At the r2SCAN+rVV10 with HSE06 band edges level, orthorhombic CaPtO3(110) on top of cubic Dy2O3(110) (remark: 4f levels left out) shows a valence offset (film less substrate) of 0.94 eV and a conduction offset (film less substrate) of -1.44 eV. According to r2SCAN+rVV10 with HSE06 band edges, Pca21 ZrO2(210) on Cm ScAl3N4(010) [wurtzite (11-20)] has a valence offset (film less substrate) of -1.40 eV and a conduction offset (film less substrate) of -0.94 eV.